Ga1 In1 O4 Zn1 (P2/m, monoclinic), Mg substitutional on Zn (MgZn), Ga and Zn ordered in rows, charge 0, Cs symmetry | RPBE at r²SCAN's lattice | mean Mg–O distance (defect Mg to 4 O neighbours): 1.967 Å